According to DFT-r2SCAN, L12 scandium trialuminide(110) in Pm-3m (terminated by a half layer of Al over ScAl) has a vacuum work function of 4.0 eV.

At the DFT-r2SCAN level, Y<sub>3</sub>ScAg<sub>4</sub>(001) in P4/mmm (terminated by Y over Ag) shows a vacuum work function of 3.4 eV.

According to DFT-r2SCAN, Cr<sub>3</sub>Ir(100) in Pm-3n (terminated by Cr<sub>2</sub>Ir over Cr) has a vacuum work function of 4.6 eV.

According to DFT-r2SCAN, tetragonal La2Pd3ZnSn4 (112) in P-4m2 (top layer PdSn, then La2PdZnSn2) has a vacuum work function of 4.1 eV.

According to DFT-r2SCAN, PdPt<sub>3</sub>Cu<sub>2</sub>(10-11) in P-3m1 (terminated by 3 Pt over PdCu<sub>2</sub>) has a vacuum work function of 5.3 eV.

At the DFT-r2SCAN level, the (10-10) surface of Mn2Ge in P63/mmc (ending in half a plane of MnGe over 2 Mn) shows a vacuum work function of 4.2 eV.

According to DFT-r2SCAN, the (01-12) surface of 33R-SiC in R3m (ending in Si over C (out of SiC) and Si) has a vacuum work function of 4.8 eV. As measured, SiC (hexagonal, P63mc) has a work function of 4.4 eV (300 K).

At the DFT-r2SCAN level, K<sub>8</sub>Na<sub>3</sub>Tl<sub>13</sub>(0001) in R-3m (terminated by 3 Na over 3 Tl) shows a vacuum work function of 2.3 eV.

At the DFT-r2SCAN level, the (010) surface of Ba2ErCu4O8 in Cmmm (ending in Cu over 2 O) shows a vacuum work function of 5.7 eV.

According to DFT-r2SCAN, Li<sub>2</sub>LaTa<sub>2</sub>O<sub>7</sub>(103) in I4/mmm (terminated by O over O and Li) has a vacuum work function of 2.6 eV.

According to DFT-r2SCAN, Ir<sub>3</sub>S<sub>8</sub>(10-11) in R-3 (terminated by S over S and 2 Ir) has a vacuum work function of 4.9 eV.

According to DFT-r2SCAN, the (110) surface of MoGa4 in Im-3m (ending in 2 Ga over MoGa2) has a vacuum work function of 3.4 eV.

According to DFT-r2SCAN, Ti<sub>6</sub>Mn<sub>5</sub>Pt(001) in Immm (terminated by Ti<sub>2</sub>MnPt over Ti<sub>2</sub>Mn<sub>2</sub>) has a vacuum work function of 4.4 eV.

At the r2SCAN+rVV10 level, the (100) surface of Sc5Bi4Te in I4/m (ending in ScTe over ScBi) shows a vacuum work function of 3.4 eV.

At the DFT-r2SCAN level, Ho<sub>2</sub>Al(100) in Pnma (terminated by a half layer of Ho over Ho and Al) shows a vacuum work function of 3.0 eV.

According to DFT-r2SCAN, LaMnNiGe<sub>2</sub>(001) in I-4m2 (terminated by a half layer of La over Ge) has a vacuum work function of 2.1 eV.

According to DFT-r2SCAN, ZrCu<sub>4</sub>Ag(111) in F-43m (terminated by 3 Cu over Ag) has a vacuum work function of 4.2 eV.

At the DFT-r2SCAN level, Y<sub>2</sub>Ru<sub>4</sub>IrB<sub>4</sub>(111) in Fmmm (terminated by Ru over Y) shows a vacuum work function of 3.8 eV.

At the DFT-r2SCAN level, A15 Mo<sub>3</sub>Sn(111) in Pm-3n (terminated by Sn over 3 Mo) shows a vacuum work function of 4.4 eV.

According to DFT-r2SCAN, Mg(NO<sub>3</sub>)<sub>3</sub>(20-1) in Cc (terminated by O over O and N) has a vacuum work function of 7.9 eV.

According to DFT-r2SCAN, a (111) slab of linnaeite (tricobalt tetrasulfide) (terminated by a half layer of Co over S) has a vacuum work function of 5.6 eV.

At the DFT-r2SCAN level, BaAg<sub>3</sub>Al<sub>2</sub>(110) in Cmcm (terminated by a half layer of Ag over Ag) shows a vacuum work function of 3.2 eV.

According to DFT-r2SCAN, the (11-20) surface of ScOsGe in P-62m (ending in Sc over 3 Ge) has a vacuum work function of 4.3 eV.

At the DFT-r2SCAN level, Pr<sub>5</sub>GeSi<sub>2</sub>(110) in I4/mcm (terminated by a half layer of Pr<sub>2</sub>Ge<sub>2</sub> over 2 Pr) shows a vacuum work function of 2.9 eV.